DFT results

Compound & Case & Functional & Remark & Mean density of states in a window of roughly ±0.2 eV centred on EF [states/eV per atom] \\
\hline
Al2Zn2Ca & (100)-oriented film, about 8 Å thick & LDA & doubtful & 0.457 \\